compound, symmetry, case, theory, remark, electronic DOS in a window of about ±0.2 eV centered on the Fermi energy [states/eV per atom]
SrNiIn4(110) surface, "Cmcm, no. 63", 4.3 Å film, r2SCAN+rVV10, doubtful, 0.673